Simulation summary

AM05 run on KInO2 (P63/mmc) (remark: doubtful) finished: directional harmonic mean hole mass ⟨1/m_h*⟩⁻¹ = 1.730 m₀
HISS run on monoclinic cesium potassium thallium chloride CsK2TlCl4 (P2/m) (remark: doubtful) finished: directional harmonic mean hole mass ⟨1/m_h*⟩⁻¹ = 1.884 m₀
DFT-PBEsol run on cubic BiLi2IO6 (Fm-3m) (remark: doubtful: two programs disagree under PBEsol) finished: directional harmonic mean hole mass ⟨1/m_h*⟩⁻¹ = 0.571 m₀
HSE06+D3(BJ) run on trigonal BSeF (P3m1) (remark: doubtful) finished: directional harmonic mean hole mass ⟨1/m_h*⟩⁻¹ = 0.327 m₀